Crystal  Space group  System  Functional  dNN(Pd–N) at q = -1 [angstrom]  Distance of the Pd atom from the lattice site, charge -1 [angstrom]  dNN(Pd–N) at q = -2 [angstrom]  Distance of the Pd atom from the lattice site, charge -2 [angstrom]  dNN(Pd–N) at q = -3 [angstrom]  Distance of the Pd atom from the lattice site, charge -3 [angstrom]
Si2CN4  Aea2  Pd on Si's site  DD-RSH-CAM  1.96  0.45  2.09  0.51  2.11  0.78